| formula | symmetry | theory | result |
|---|---|---|---|
| Sr2BiGaTe5 | Cmc21 | r²SCAN+rVV10 | theoretical min. direct gap 0.97 eV; theoretical Eg^SOC 0.74 eV |
| C18H22Cl4N10O3Re2 | C2/m | HSE06 hybrid DFT | theoretical min. direct gap 2.67 eV; theoretical Eg^SOC 2.56 eV; theoretical min. direct gap (incl. SOC) 2.59 eV |
| C6H5O3N | P21, No. 4 | HSE06 hybrid DFT | theoretical min. direct gap 3.82 eV; theoretical Eg^SOC 3.70 eV |
| Li2Cd2SbP | R3m | HSE06 hybrid DFT | theoretical min. direct gap 0.38 eV; theoretical Eg^SOC 0.17 eV; theoretical min. direct gap (incl. SOC) 0.17 eV |
| Fe8RhS8 | Fmmm, No. 69 | HSE06 hybrid DFT | theoretical min. direct gap 0.66 eV |
| AgF3 (silver trifluoride) | Im-3, No. 204 | r2SCAN meta-GGA | theoretical min. direct gap 0.77 eV |
| C9H12N8 | P-1 | HSE06 hybrid DFT | theoretical min. direct gap 4.06 eV; theoretical Eg^SOC 4.00 eV |
| MgRuO4 | P2/c, No. 13 | HSE06 hybrid DFT | theoretical min. direct gap 1.46 eV |